1. amorphous SiO₂ with 4.1 OH per 100 Å² of surface, reaction O-H* + ZnEt2 → O-ZnEt* + C2H6 (ZnEt2 = diethylzinc) at a full inhibitor layer of (dimethylamino)trimethylsilane (bound by SiMe3(NMe2) + H* → SiC3H9* + C2H7N; 2.8 per nm²), supercell area of 1.45 nm²: rev-vdW-DF2//r2SCAN+rVV10 (remark: not checked against measurements; one patch of a glass that a learned potential made; the slab has a lower form) ΔE‡ relative to the separated reactants 0.73 eV, activation energy from the adsorbed state 1.19 eV, reaction energy with the products still adsorbed, referenced to the separated reactants -1.17 eV, reaction energy from the separated reactants to the separated products -0.95 eV